DFT results

TlTaS3 in P63mc was studied in DFT-r2SCAN, where its theoretical density equals 6.31 g/cc, its energy relative to competing phases equals 64 meV per atom and its cohesive energy per atom equals 4.68 eV atom⁻¹.

Within DFT-r2SCAN, CuGe₂NiSr in No. 119 is found to have a theoretical density of 6.54 g/cc, a cohesive energy per atom of 4.06 eV atom⁻¹ and a D(E_F) of 0.531 per eV per atom.

Within DFT-r2SCAN, Mn₃NaO₁₂Ti₄ in No. 204 is found to have a theoretical density of 4.60 g/cc, an energy relative to competing phases of 30 meV per atom, a cohesive energy per atom of 5.98 eV atom⁻¹ and a D(E_F) of 0.30 per eV per atom.

Within r2SCAN+U, F₁₀Mn₃Ni₂ in No. 12 is found to have a theoretical density of 4.28 g/cc and an energy relative to competing phases of 4 meV per atom.

Within DFT-r2SCAN, KAsO₂ (potassium metaarsenite) in No. 57 is found to have a theoretical density of 3.37 g/cc, an energy relative to competing phases of -50 meV per atom and a cohesive energy per atom of 4.02 eV atom⁻¹.

SrO in Pm was studied in DFT-r2SCAN, where its theoretical density equals 4.43 g/cc, its energy relative to competing phases equals 158 meV per atom and its cohesive energy per atom equals 5.14 eV atom⁻¹. When SrO (Fm-3m) is measured, the cohesive energy is 240 kcal/mol, or 5.2 eV per atom. When SrO (rock salt, Fm-3m) is measured, the density is 4.99 g/cm³ (300 K, X-ray density).

Within DFT-r2SCAN, BaF₆HgPb in No. 156 is found to have a theoretical density of 7.11 g/cc, an energy relative to competing phases of 24 meV per atom and a cohesive energy per atom of 3.94 eV atom⁻¹.

Co₂Cs₂O₅ in No. 166 was studied in r2SCAN+U, where its theoretical density equals 4.51 g/cc.

NaVN2 in I-42d was studied in DFT-r2SCAN, where its theoretical density equals 3.16 g/cc and its cohesive energy per atom equals 4.73 eV atom⁻¹.

Cl₃CrTl in No. 15 was studied in DFT-PBE, where its theoretical density equals 4.34 g/cc, its energy relative to competing phases equals 28 meV per atom and its cohesive energy per atom equals 3.11 eV atom⁻¹.

Within DFT-r2SCAN, neodymium aluminum oxide perovskite in No. 167 is found to have a theoretical density of 6.87 g/cc and an energy relative to competing phases of -74 meV per atom. As measured, it has a density of 6.89 g/cm³ (perovskite, from unit-cell volume).

cubic K2SiF6 in Fm-3m was studied in DFT-r2SCAN, where its theoretical density equals 2.82 g/cc, its energy relative to competing phases equals -79 meV per atom and its cohesive energy per atom equals 4.71 eV atom⁻¹. When it is measured, the density is 2.75 g/cm³ (hieratite).

Be₂CaN₂ in No. 140 was studied in DFT-r2SCAN, where its theoretical density equals 2.73 g/cc, its energy relative to competing phases equals -92 meV per atom and its cohesive energy per atom equals 5.13 eV atom⁻¹.

Within r2SCAN+rVV10, As₂Ge₂Se₅ in No. 164 is found to have a theoretical density of 5.65 g/cc, an energy relative to competing phases of 97 meV per atom and a cohesive energy per atom of 3.21 eV atom⁻¹.

BaCoO₆Si₂ in No. 139 was studied in r2SCAN+rVV10, where its theoretical density equals 4.28 g/cc and its cohesive energy per atom equals 6.14 eV atom⁻¹.

Within DFT-r2SCAN, Fe5B2P in I4/mcm is found to have a theoretical density of 7.11 g/cc, an energy relative to competing phases of -3 meV per atom, a cohesive energy per atom of 5.18 eV atom⁻¹ and a D(E_F) of 0.57 per eV per atom.